[DFT (PBEsol)] Sr2SiO4 (strontium orthosilicate) [No. 11]: θD from the mean sound velocity = 335.4 K
[DFT (r2SCAN)] NbCu3S2Te2 [No. 35]: θD from the mean sound velocity = 251.3 K
[DFT (r2SCAN)] NiNb2O6 (nickel niobate) [No. 12]: θD from the mean sound velocity = 449.8 K
[SOGGA] Ru2MoW [No. 123]: θD from the mean sound velocity = 427.2 K
[DFT (PBEsol)] BiAu3Se4 [No. 121]: θD from the mean sound velocity = 115.0 K
[DFT (PBEsol)] CuLuNO [No. 123]: θD from the mean sound velocity = 455.8 K
[DFT (PBEsol)] GaZn3ScO6 [No. 160]: θD from the mean sound velocity = 475.1 K
[DFT-LDA] AgPd2V [No. 123]: θD from the mean sound velocity = 354.6 K
[DFT (PBEsol)] ZnV3 [No. 123]: θD from the mean sound velocity = 407.1 K
[DFT (r2SCAN)] In4P2AsSb [No. 111]: θD from the mean sound velocity = 256.4 K
[DFT (PBEsol)] ZnCuAg2 [No. 99]: θD from the mean sound velocity = 253.1 K
[DFT (r2SCAN)] AgCaSb [No. 186]: θD from the mean sound velocity = 258.8 K
[DFT (PBEsol)] La2Pt2Hg [Immm]: θD from the mean sound velocity = 172.8 K
[DFT (PBEsol)] GaCuPdIr [No. 216]: θD from the mean sound velocity = 325.9 K
[DFT (PBEsol)] Ag2AuHf [No. 139]: θD from the mean sound velocity = 230.8 K
[DFT (PBEsol)] Pb3CdS3Se [No. 160]: θD from the mean sound velocity = 208.5 K
[PET-OMAD-S (machine-learned potential)] Sr4P3N [No. 8]: θD from the mean sound velocity = 218.7 K
[hybrid DFT (HSE06)] ZnNiRuY2 [No. 44]: θD from the mean sound velocity = 272.0 K
[HISS] KSbS2 [No. 164]: θD from the mean sound velocity = 295.0 K
[DFT-LDA] AlGaLa [No. 187]: θD from the mean sound velocity = 362.3 K
[SevenNet-l3i5 (machine-learned potential)] AlGaB2As4 [No. 38]: θD from the mean sound velocity = 342.7 K
[DFT (PBEsol)] AuSc2Hf [No. 123]: θD from the mean sound velocity = 242.7 K
[HSE12+SOC] Pt2RbKCs2C4 [No. 8]: θD from the mean sound velocity = 194.1 K
[DFT (PBEsol)] ZrTiC2 [Pmmn]: θD from the mean sound velocity = 779.9 K
[BEEF-vdW] Cu3Ti [No. 123]: θD from the mean sound velocity = 306.6 K
[DFT (PBEsol)] AlInCu2TeSe3 [No. 1]: θD from the mean sound velocity = 245.7 K
[HISS] La2AsTe [No. 123]: θD from the mean sound velocity = 259.9 K
[DFT (PBEsol)] V4C3 [No. 12]: θD from the mean sound velocity = 778.3 K
[hybrid DFT (HSE06)] La2NCl [No. 166]: θD from the mean sound velocity = 295.1 K
[hybrid DFT (HSE06)] TlNb2 [No. 139]: θD from the mean sound velocity = 332.2 K
[PET-OMat-S (machine-learned potential)] Ti4FeS4 [I4/m]: θD from the mean sound velocity = 500.5 K
[DFT (PBEsol)] TaZr [No. 129]: θD from the mean sound velocity = 252.6 K